{"compound": "clean platinum (111) surface", "system": "tetrakis(dimethylamido)hafnium adsorbed on a full inhibitor layer of (dimethylamino)trimethylsilane (bound by SiMe3(NMe2) → SiC5H14N* + ½ H2; 1.8 per nm²), less one molecule per cell,, A = 1.67 nm², P = 10 Pa", "method": "transition-state theory on rev-vdW-DF2//r2SCAN+rVV10", "remark": "not checked against measurements; with estimated vibrations", "log10 θ_mol,eq (fractional, non-reactive) at 250 °C": 0.0}
{"compound": "amorphous In-Ga-Zn oxide (In:Ga:Zn = 2:1:3)", "system": "Zn atom (bonded to 4 O at 1.92 to 1.98 Å), defect-free, quenched sample 1", "method": "r2SCAN", "remark": "such values missed their lab check; a learned potential made the glass", "⁶⁷Zn NMR quadrupolar coupling parameter C_Q [MHz]": 11.6, "electric field gradient asymmetry parameter": 0.22}
{"compound": "a-InGaZnO4", "system": "Ga atom (neighbours O at 1.83, 1.85, 1.86 and 1.88 Å; nearest metal Zn at 2.83 Å; 2.54 Å from the defect) at interstitial H (charge 0; as H on metal; nearest metals Zn at 1.8 Å, Ga at 2.5 Å, Ga at 2.6 Å, Ga at 2.8 Å and Zn at 2.9 Å)", "method": "HSE06 on r2SCAN geometries", "remark": "a learned potential made the glass; the structure isn't a minimum in HSE06; this form is never the stable one in HSE06", "l = 0 component of the spin population in the atom's PAW augmentation sphere [electrons]": -0.002, "l = 1 projected spin population in the atom's PAW augmentation sphere [electrons]": -0.003, "spin-up minus spin-down d occupation in the atom's PAW sphere [electrons]": 0.000}
{"compound": "Si(100)-(2×1) with coadsorbed OH and H (one pair per dimer, all OH along one edge of the dimer row)", "system": "band of the symmetric C-H stretch of CH2 bonded to C and N (the lower in wavenumber of 2 such; one mode per cell) at the reacting site after the step O-H* + Hf(NEtMe)4 → O-Hf(NEtMe)3* + HNEtMe, supercell cross-section 1.2 nm²", "method": "rev-vdW-DF2", "remark": "the product may have lower forms", "average length of the stretching bonds [Å]": 1.113}
{"compound": "clean molybdenum (110) surface", "system": "reaction AlMe3 → C3H8Al* + H* (by C-H scission; AlMe3 = trimethylaluminium), A = 1.12 nm², P = 10 Pa", "method": "transition-state theory on r2SCAN+rVV10", "remark": "this method missed its lab check on sticking probabilities; a lower path may exist; a lower, reacted state exists; with estimated vibrations", "E_a(from adsorbed state, 250 °C) in the Arrhenius rate law [eV]": 0.50, "log10(ν / s⁻¹) of the reaction out of the adsorbed state at 250 °C": 13.6, "log k (base 10, k in s⁻¹) for the surface reaction from the adsorbed state at 250 °C": 8.9, "log10(k_−1/s⁻¹) for the reverse step at 250 °C": -1.7, "decadic logarithm of the reaction probability per incident molecule at 250 °C": 0.0}
{"compound": "F at an interstitial site in a-Ga2O3", "system": "site occupied as fluoride at defect charge -1, F shared by two Ga cations 1.94 and 2.13 Å away, electron chemical potential at the CBM, ½F2 reference state", "method": "HSE06", "remark": "a learned potential made the glass; not checked against measurements; one site in one model", "E^f (q = -1) [eV]": -3.54}
{"compound": "V_O defect in amorphous In-Ga oxide, In/Ga = 1/5", "method": "HSE06", "remark": "a learned potential made the glass; probably too shallow; leaves out levels buried in the valence band", "standard deviation across sites of the occupied Kohn–Sham defect state energy, in the 0 charge state [eV]": 0.41}
{"compound": "a-In-Zn-O (cation ratio In:Zn = 1:3)", "system": "O atom (neighbours Zn at 2.04 Å (which has 4 O), In at 2.15 Å (5 O), In at 2.18 Å (5 O), In at 2.26 Å (6 O)), melt-quench model no. 4, without defects, 1 eV smearing, energy calibration from the experimental ZnO peak position", "method": "r2SCAN with half a core hole", "remark": "such values missed their lab check; a learned potential made the glass", "rising-edge energy at 0.25 Mb in the O K-edge absorption spectrum [eV]": 531.81, "O K-edge absorption centroid position in the 528–548 eV window [eV]": 538.20, "energy position of peak 1 of 3 in the O K-edge X-ray absorption near-edge structure [eV]": 533.9, "photon energy of O K-edge absorption peak 2 of 3 [eV]": 537.0, "O K-edge absorption peak energy (3rd of 3 peaks) [eV]": 545.4}
{"compound": "the gas-phase dissociation SnH3(NHtBu)⁻ → SnH3⁻ + NHtBu", "method": "ωB97M-V//ωB97X-D3(BJ)", "remark": "not checked against measurements; the ion is at best metastable", "D(0 K) [eV]": 0.71}
{"compound": "interstitial B at the Si-terminated CoSi2(111)–N-terminated WC-type TaN(0001) coincidence boundary", "system": "1 solute per 0.86 nm², 7:12 surface unit cell match, twist angle 10.9°, TaN strain -2.2% and -2.2%", "method": "r2SCAN", "remark": "not checked against measurements; an idealized interface, with no sites tried inside the TaN; a lower structure may exist; the clean interface may be only metastable; the conductor would break within itself first; the fracture surfaces are metastable", "E_seg^FS, interstitial solute from bulk CoSi2 to the TaN fracture surface (negative = bound) [eV]": -4.49}
{"compound": "the Σ55 (9-52)[11-2] symmetric tilt grain boundary in bcc W", "method": "PBEsol", "remark": "not checked against measurements", "separation energy [J/m^2]": 5.21}
{"compound": "gaseous Ag(CO)⁺", "system": "singlet, cation of: carbonylsilver", "method": "ωB97X-D3(BJ)", "harmonic normal-mode frequency no. 1 of 4 counted from the lowest [1/cm]": 228, "harmonic normal-mode frequency no. 2 of 4 counted from the lowest [1/cm]": 231, "harmonic normal-mode frequency no. 3 of 4 counted from the lowest [1/cm]": 247, "harmonic normal-mode frequency no. 4 of 4 counted from the lowest [1/cm]": 2350}
{"compound": "gas-phase reaction AlMe2F → AlMeF + Me", "method": "PBE0-D3(BJ)", "R(Al-C_LG) in the reactant, LG = leaving group [Å]": 1.942, "Σ(Wiberg-Mayer bond orders) to the leaving ligand": 0.82, "relaxed force constant of the bond that breaks [N/m]": 238, "net charge on the dissociating ligand in the undissociated reactant from Bader analysis [e]": -0.74, "vertical bond dissociation energy, electronic energy only [kJ mol⁻¹]": 387}
{"compound": "an extra In atom in amorphous Al2O3", "system": "charge 0, mean over cells' lowest sites", "method": "PBEsol on r2SCAN geometries", "remark": "not checked against measurements; a learned potential made the glass", "solution energy relative to bulk In [eV]": 2.58, "E_sol (ref. free In atom) [eV]": -0.14}
{"compound": "Cu", "space_group": "Fm-3m", "system": "open step along [11-2] on the (111) surface, unreconstructed, one layer high", "method": "RPBE on rescaled PBEsol geometries", "remark": "not checked against measurements; fitted to a few narrow terraces", "A in the step energy per length β(w) = β_0 + A/w² (w = terrace width) [meV Å]": 125}
{"compound": "hexagonal Co", "space_group": "P63/mmc", "system": "H_{i} center, FM order, P_H2 = 1 bar, formation of compound phases not considered", "method": "r2SCAN on rescaled RPBE geometries", "remark": "this functional tends to overestimate metals' moments", "base-10 logarithm of the solid solubility of hydrogen at 100 °C in atoms per matrix atom": -5.3, "base-10 logarithm of the solid solubility of hydrogen at 400 °C in atoms per matrix atom": -4.4, "base-10 logarithm of the solid solubility of hydrogen at 800 °C in atoms per matrix atom": -4.0}
{"compound": "HfO2(-111) (monoclinic, clean surface)", "system": "Si atom (in SiH3; bonded to 3 H, and to O of the surface) of reacted trisilylamine (split into SiH3 (on O) and H6NSi2 (on Hf)), θ = 0.76 nm⁻²", "method": "HSE06 ΔSCF on r2SCAN+rVV10 geometries", "remark": "not checked against measurements; other products may be lower", "Si 2p3/2 CLS (reference: Si bonded to 3 H and N in SiH3(NSi2H6) gas) [eV]": -0.45}
{"compound": "zinc-blende AlAs", "space_group": "F-43m", "system": "Te_{As} center", "method": "HSE06", "remark": "this method missed its lab check", "q_max (stable charge states) [e]": 1, "minimum stable charge state [e]": 0.00}
{"compound": "reaction Ru(CH2CHCHCH2)(PhEt)(g) + 12 HCOOH(g) → Ru(s) + 24 CO(g) + 20 H2(g)", "system": "PhEt: ethylbenzene", "method": "r2SCAN+rVV10//rev-vdW-DF2", "remark": "this method missed its lab check, putting depositions too far uphill", "electronic contribution to the reaction energy [eV]": 32.05, "Gibbs reaction energy at 200 °C, all gases at 1 bar each [eV]": 6.33, "Gibbs reaction energy at 300 °C, all gases at 1 bar each [eV]": 2.05, "Gibbs reaction energy at 400 °C, all gases at 1 bar each [eV]": -2.26}
{"compound": "As on the Si site at the (131) twin boundary in C54 TiSi2", "system": "one solute per 0.73 nm² of boundary, lattice parameters ordered a < b < c", "method": "PBEsol", "remark": "not checked against measurements", "Rice-Wang change in cleavage work per impurity atom (negative when embrittling), impurity at its minimum-energy site on either cleaved surface [eV]": -0.71}
{"compound": "a-Si3N4 with 4.3 NH2/nm² and 4.3 NH/nm²", "system": "inhibitor layer of HCOOH (bound by HCOOH + NH2* → CHO2* + NH3), simulation cell cross-section 1.16 nm²", "method": "r2SCAN+rVV10", "remark": "this method missed its lab check on layers' densities and losses; one patch of a glass that a learned potential made; the slab has a lower form", "saturation uptake per unit area, until sites run out or further molecules gain over 0.6 eV less than the first [molecules per nm²]": 4.3}
{"compound": "amorphous InGaZnO_x (In/Ga/Zn molar ratio 1/3/2)", "system": "Zn atom (neighbours O at 1.97, 1.98, 2.07 and 2.07 Å; nearest metal Zn at 3.04 Å; 2.32 Å from the defect) at an O vacancy (charge +1; the missing O was bonded to 1 In, 1 Ga and 2 Zn; nearest metals Ga at 1.6 Å, Zn at 1.9 Å, Zn at 2.3 Å, In at 2.7 Å and Ga at 3.5 Å)", "method": "HSE06 on r2SCAN geometries", "remark": "not checked against measurements; a learned potential made the glass; the isotropic part lacks core polarization; this form is never the stable one in HSE06", "⁶⁷Zn Fermi contact coupling constant [MHz]": -5.1, "smallest-magnitude ⁶⁷Zn A-tensor principal component [MHz]": -4.3, "⁶⁷Zn hyperfine tensor eigenvalue of second-largest magnitude [MHz]": -5.2, "⁶⁷Zn HFC tensor principal value of greatest magnitude [MHz]": -5.6}
{"compound": "wurtzite-structure AlN with 20.8% of its cation sites occupied by Sc", "system": "0 GPa, Al38Sc10N48 quasirandom supercell, single configuration", "method": "PBEsol", "remark": "the same calculation in r2SCAN+rVV10 missed its lab check", "in-plane optical dielectric constant (perpendicular to c)": 5.10, "electronic contribution-only relative permittivity ε_∞,33, 3 ∥ c": 5.36}
{"compound": "amorphous InGaZnO_x (In/Ga/Zn molar ratio 4/2/3)", "system": "Ga atom (bonded to 4 O at 1.81 to 1.89 Å), defect-free, melt-quenched sample 4", "method": "r2SCAN with semicore states", "remark": "such values missed their lab check; a learned potential made the glass", "⁷¹Ga C_Q [MHz]": -21.0}